Computed values

Q: What does DFT (r2SCAN) give for an interstitial O2 molecule in amorphous In-Ga-Zn oxide (In:Ga:Zn = 3:2:1) (charge 0, as a triplet O2 molecule, with O bonded to no metal, and O bonded to In at 2.58 Å) (remark: a learned potential made the glass)?
A: The O–O bond distance is 1.217 angstrom, the highest defect-mode frequency in the harmonic, fixed-host approximation is 1476 1/cm and the mean Bader charge on those oxygen atoms is -0.10 e.